According to SevenNet-l3i5 (machine-learned potential), Hf3ZrNi2Ge2Si2 in Cm has a formation energy of -0.84 eV per atom.
According to r2SCAN, a La atom occupying a Ca lattice site (LaCa) in trigonal As2 Ca1 Ni2 Y1 in P3̄m1 (sublattice concentration 1/4) has a lattice constant a of 4.035 angstrom, a lattice parameter c of 8.021 angstrom, a ⟨dNN⟩ (dopant site, 12-fold coordination) of 3.139 angstrom and a volume change per atom of 0.819 %.
According to PBEsol, a Mo atom occupying a Ta lattice site (MoTa) (site 1 of 2) in tetragonal C4 Nb1 Ta2 Ti1 in P4mm (sublattice concentration 1/8) has a DOS within ~0.4 eV of EF of 0.323 states/eV per atom.
According to r2SCAN, a neutral La vacancy in La4AgGa in P4/mcc (24-atom cell) has a DOS within ~0.4 eV of EF of 1.139 states/eV per atom.
At the MACE-MPA-0 (machine-learned potential) level, tetragonal Al3 Y4 Zn1 in P4/mmm shows a bulk modulus K of 62 GPa.
According to EV93, monoclinic Mg1 Pt2 Si2(010) surface in C2/m (t_film = 10.3 Å) has a DOS within ~0.2 eV of EF of 0.378 states/eV per atom.
At the SCAN+rVV10 level, tetragonal Co3 Fe1 Ga2(110) surface in P4/mmm (t_film = 8.0 Å) shows a net spin moment of 1.12 μ_B/atom.
At the HSE06 level, hexagonal Pd1 Sb1 Sr1 in P6₃/mmc shows a calculated E_gap of 0.00 eV.
At the MACE-MPA-0 (machine-learned potential) level, monoclinic Co1 Pt6 Rh2 Sc3 in C2/m shows a volume per atom of 15.7 Å³/atom.
At the r2SCAN level, tetragonal Ga1 Pt5 Zn4(110) surface in P4/mmm (t_film = 8.0 Å) (remark: doubtful) shows a DOS within ~0.2 eV of EF of 0.369 states/eV per atom.
According to MS-PBEl, Sn substituting for Zr in Y3Zr2N4 in P-3m1 (1 in 8) has a DOS within ~0.4 eV of EF of 0.388 states/eV per atom.
At the LDA level, the (100) surface of NpPd2Ge2 in I4/mmm (8.2 Å film) shows a DOS within ~0.2 eV of EF of 2.462 states/eV per atom, a spin polarization ratio near the Fermi energy of 74.19 % and a maximum spin magnetic moment on a single atom of 3.826 μ_B.